Simulation summary

When lithium iron oxide (LiFeO2) (space group Fdd2, No. 43) is calculated with HSE06 hybrid DFT, the net magnetization is 0.00 μB per atom.
When dysprosium cobalt boride (DyCo4B) (space group P6/mmm, No. 191) is calculated with r2SCAN meta-GGA (remark: 4f moments left out; the magnetic order is undecided), the net magnetization is 0.81 μB per atom. Experiment gives DyCo4B (P6/mmm) a saturation moment per atom of 0.983 μB.
We ran r2SCAN meta-GGA on barium nickel iron nitride (BaNi2Fe2N4) (space group Cmmm, No. 65) and found that its net magnetization is 0.00 μB per atom.
When molybdenum silicide (MoSi3) (space group P42/mnm, No. 136) is calculated with r2SCAN meta-GGA, the net magnetization is 0.00 μB per atom.
We ran r²SCAN+rVV10 on ordered ZnSnAs1.5P0.5 (space group C2, No. 5) and found that its net magnetization is 0.00 μB per atom.
When Co2MnSiO6 (space group P-1, No. 2) is calculated with r²SCAN+U, the net magnetization is 0.40 μB per atom.
When cobalt platinum iridium telluride (CoPt2IrTe6) (space group P-1, No. 2) is calculated with r²SCAN+rVV10 (remark: the magnetic order is undecided), the net magnetization is 0.14 μB per atom.
When SnIrTeSe6 (space group R-3, No. 148) is calculated with r²SCAN+rVV10, the net magnetization is 0.00 μB per atom.
We ran DFT (PBEsol) on HfCoPd2 intermetallic (space group P4/mmm, No. 123) and found that its net magnetization is 0.19 μB per atom.
We ran r²SCAN+U on ZrTiVO6 (space group P2/c) (remark: the magnetic order is undecided) and found that its net magnetization is 0.11 μB per atom.
We ran r²SCAN+U on sodium manganese iron oxide (NaMn2FeO4) (space group Pmn21, No. 31) and found that its net magnetization is 0.62 μB per atom.
When Y8TiB12CO2 (space group P-3m1, No. 164) is calculated with r2SCAN meta-GGA, the net magnetization is 0.00 μB per atom.
When cesium lead cadmium oxide (Cs2PbCdO4) (space group I-4, No. 82) is calculated with r2SCAN meta-GGA, the net magnetization is 0.00 μB per atom.
We ran r²SCAN+U on copper iron fluoride (Cu2FeF6) (space group P21, No. 4) and found that its net magnetization is 0.00 μB per atom.
When manganese boride (Mn2B5) (space group P63/mmc, No. 194) is calculated with DFT (PBEsol), the net magnetization is 0.00 μB per atom.
When bismuth platinum oxide (BiPtO4) (space group Pna21, No. 33) is calculated with r²SCAN+rVV10, the net magnetization is 0.00 μB per atom.
When η-carbide W3Mn3C is calculated with r2SCAN meta-GGA, the net magnetization is 0.44 μB per atom.
When Cs3CoFe3O8 (space group P1) is calculated with r²SCAN+U, the net magnetization is 0.00 μB per atom.
We ran DFT (PBEsol) on Ca2NiCoN2 (space group P42/mnm) (remark: the magnetic order is undecided) and found that its net magnetization is 0.06 μB per atom.
We ran r²SCAN+U on fingerite (Cu11V6O26) and found that its net magnetization is 0.00 μB per atom.
When Ca4SnO5 (space group P21/m) is calculated with r2SCAN meta-GGA, the net magnetization is 0.00 μB per atom.
When PtSi2P4 (space group Pca21, No. 29) is calculated with r²SCAN+rVV10, the net magnetization is 0.00 μB per atom.
We ran r2SCAN meta-GGA on lithium copper aluminum sulfide (LiCuAl2S4) (space group I-4, No. 82) and found that its net magnetization is 0.00 μB per atom.
When ordered Ge0.25Si0.75O2 (space group P3221, No. 154) is calculated with r2SCAN meta-GGA, the net magnetization is 0.00 μB per atom.